r²SCAN run on ordered W0.5Mo0.5N [P-3m1], in the unit cell of TaMoN2 finished: electronic density of states near the Fermi level (within about 0.2 eV) = 0.447 states/eV per atom
BLYP run on MnFePtNi5 [P4/mmm], (100) biaxial strain, ε = -1.5% finished: electronic density of states near the Fermi level (within about 0.2 eV) = 0.755 states/eV per atom, spin polarisation in the vicinity of the Fermi level = -35.51 %, maximum spin magnetic moment on a single atom = 3.157 μB
revPBE run on Cu2InAl3 [Fmm2], +2.25% shear strain between [001] and [010] finished: electronic density of states near the Fermi level (within about 0.2 eV) = 0.347 states/eV per atom
r²SCAN run on copper(II) oxide [P63mc] finished: electronic density of states near the Fermi level (within about 0.2 eV) = 1.077 states/eV per atom, Fermi velocity averaged over the Fermi surface = 2.388 10⁵ m/s
PBEsol run on VGa3 [Pm-3n], at 15 GPa (remark: not the ground state; doubtful) finished: electronic density of states near the Fermi level (within about 0.2 eV) = 0.801 states/eV per atom, spin polarisation in the vicinity of the Fermi level = 58.45 %, maximum spin magnetic moment on a single atom = 0.366 μB
PBE run on Hf4Zr3Sn [Pmm2], uniaxially strained by -1% along [010] finished: electronic density of states near the Fermi level (within about 0.2 eV) = 0.910 states/eV per atom, strain energy = 0.994 meV per atom, tension-positive uniaxial stress = -1.491 GPa
RPBE run on ordered Hf0.25Ti0.75Si [Pmmm] (remark: doubtful: the k-mesh, or the interpolation on it, may be too coarse) finished: electronic density of states near the Fermi level (within about 0.2 eV) = 0.553 states/eV per atom
r²SCAN run on BaTi3O6 [P4/mmm] finished: electronic density of states near the Fermi level (within about 0.2 eV) = 0.268 states/eV per atom, spin polarisation in the vicinity of the Fermi level = 56.80 %, maximum spin magnetic moment on a single atom = 1.646 μB
PBE run on LaYTi2O6 [Pm] finished: electronic density of states near the Fermi level (within about 0.2 eV) = 0.264 states/eV per atom, spin polarisation in the vicinity of the Fermi level = 97.92 %, maximum spin magnetic moment on a single atom = 0.689 μB
PBEsol run on CoNiSn2 [Pnnm] finished: electronic density of states near the Fermi level (within about 0.2 eV) = 0.585 states/eV per atom
PBE run on SnGeSe4, sheet, on the lattice of SnGeS4 finished: electronic density of states near the Fermi level (within about 0.2 eV) = 0.218 states/eV per atom
PBE run on ReFeAs [P-62m], pressure: 7.5 GPa finished: electronic density of states near the Fermi level (within about 0.2 eV) = 0.683 states/eV per atom, spin polarisation in the vicinity of the Fermi level = 25.40 %, maximum spin magnetic moment on a single atom = 0.331 μB
r²SCAN run on Ti2IrPdSi4 [Pm], +3% biaxial strain parallel to (001), zero out-of-plane strain finished: electronic density of states near the Fermi level (within about 0.2 eV) = 0.529 states/eV per atom, average in-plane stress (σxx + σyy)/2 (tensile > 0) = 7.635 GPa
r²SCAN run on LuCo3P2 [P6/mmm] finished: electronic density of states near the Fermi level (within about 0.2 eV) = 0.517 states/eV per atom, maximum spin magnetic moment on a single atom = 0.121 μB
r²SCAN run on GeSn2C3 [P3m1], pressure: 2 GPa finished: electronic density of states near the Fermi level (within about 0.2 eV) = 0.241 states/eV per atom
MS2 run on TiTaNbC3 [P3m1] finished: electronic density of states near the Fermi level (within about 0.2 eV) = 0.294 states/eV per atom
AM05 run on InPbTe2 [P4/mmm] finished: electronic density of states near the Fermi level (within about 0.2 eV) = 0.410 states/eV per atom, Fermi velocity averaged over the Fermi surface = 5.549 10⁵ m/s
PBEsol run on AgCuAl3 [P2/m], uniaxially strained by +0.5% along [100] finished: electronic density of states near the Fermi level (within about 0.2 eV) = 0.272 states/eV per atom, strain energy = 0.164 meV per atom, tension-positive uniaxial stress = 0.643 GPa
PBE run on PdPt3Si4 [Pm] finished: electronic density of states near the Fermi level (within about 0.2 eV) = 0.244 states/eV per atom
LDA+U run on EuZn2Sb2 [P-3m1], at 6 GPa (remark: doubtful) finished: electronic density of states near the Fermi level (within about 0.2 eV) = 0.099 states/eV per atom, spin polarisation in the vicinity of the Fermi level = 27.77 %
PBEsol run on Sn2CdSeTe2 [P3m1] (remark: doubtful) finished: electronic density of states near the Fermi level (within about 0.2 eV) = 0.079 states/eV per atom
PBEsol run on SrCaHfMnO6 [Pmmm] (remark: doubtful) finished: electronic density of states near the Fermi level (within about 0.2 eV) = 0.053 states/eV per atom, spin polarisation in the vicinity of the Fermi level = 99.79 %
SCAN run on InFeO3 [P63/mmc], +1.8% shear strain between [0001] and [11-20] finished: electronic density of states near the Fermi level (within about 0.2 eV) = 0.259 states/eV per atom, spin polarisation in the vicinity of the Fermi level = 40.72 %, maximum spin magnetic moment on a single atom = 4.023 μB
r²SCAN run on MoSi2C3 [Imm2], uniaxially strained by -2.25% along [100] finished: electronic density of states near the Fermi level (within about 0.2 eV) = 0.310 states/eV per atom
PBEsol run on Co2Cu3Al2 [R3m], (0001) biaxial strain, ε = +0.5% finished: electronic density of states near the Fermi level (within about 0.2 eV) = 0.757 states/eV per atom, spin polarisation in the vicinity of the Fermi level = -49.36 %, maximum spin magnetic moment on a single atom = 1.623 μB, strain energy = 0.531 meV per atom, average in-plane stress (σxx + σyy)/2 (tensile > 0) = 1.525 GPa
PBEsol run on HgZrH6 [R-3m] finished: electronic density of states near the Fermi level (within about 0.2 eV) = 0.202 states/eV per atom
PBEsol run on Nb3Cr2N5 [C2/m], (100) biaxial strain, ε = +3.6% finished: electronic density of states near the Fermi level (within about 0.2 eV) = 0.505 states/eV per atom, spin polarisation in the vicinity of the Fermi level = 20.09 %, maximum spin magnetic moment on a single atom = 2.841 μB
PBEsol run on RhCuAl [Pmmm] finished: electronic density of states near the Fermi level (within about 0.2 eV) = 0.814 states/eV per atom
PBEsol run on AgTe2Se [I4/mmm], uniaxially strained by -1.5% along [001] (remark: doubtful) finished: electronic density of states near the Fermi level (within about 0.2 eV) = 0.504 states/eV per atom, strain energy = 1.936 meV per atom
LDA run on CoNiSi2 [Pmn21], under +2.25% shear between [001] and [010] finished: electronic density of states near the Fermi level (within about 0.2 eV) = 0.322 states/eV per atom, strain energy = 2.931 meV per atom, tangential stress = 3.670 GPa
PBEsol+SOC run on NiPt3GeSi3 [Pm] finished: electronic density of states near the Fermi level (within about 0.2 eV) = 0.312 states/eV per atom
PBEsol run on silicon carbide [Pmma], in the unit cell of GeC finished: electronic density of states near the Fermi level (within about 0.2 eV) = 0.144 states/eV per atom